DFT results

crystal & case & theory & remark & shortest distance from N to the nearest N [Å] & shortest distance from N to the nearest B [Å] & shortest distance from N to the nearest W [Å] & shortest distance from B to the nearest B [Å] & shortest distance from B to the nearest W [Å] & shortest distance from W to the nearest W [Å] \\
\hline
W$_{72}$B$_{18}$N$_{10}$ with an amorphous structure & melt-quenched & PBEsol & a learned potential made the glass & 2.48 & 2.39 & 1.96 & 1.69 & 2.09 & 2.48 \\